DFT results

Compound	Symmetry	System	Theory	Result
tetragonal ScSb2	P4/nmm	-	DFT (PBEsol)	volume 24 Å³ per atom
hexagonal MnNi6Ga	P-6m2	-	r2SCAN+rVV10	density of states within about 0.2 eV of the Fermi level 0.729 states/eV per atom; spin polarisation near the Fermi level -47.89 %; largest spin moment on one atom 3.660 μB
tetragonal Ru2Ir9Co	P4/mmm	(100) plane strained biaxially by -1%	SevenNet-l3i5 (machine-learned potential)	energy relative to the unstrained cell 3.156 meV/atom; mean in-plane stress, positive in tension -3.693 GPa
TiTaFeCo	F-43m	-	LDA (VWN)	net moment 0.3 μB per atom
IrCoGa2	P4/mmm	-	HSE12s	net moment 0.3 μB per atom
tetragonal CsHI2	I4/mcm	-	HSE06 hybrid DFT	mean electron mass 0.65 electron masses
monoclinic Ni3AgSb2Bi	Cm	-	r2SCAN meta-GGA	density of states within about 0.2 eV of the Fermi level 0.417 states/eV per atom
monoclinic Si3C4	C2/m	-	DFT (PBEsol)	volume 10 Å³ per atom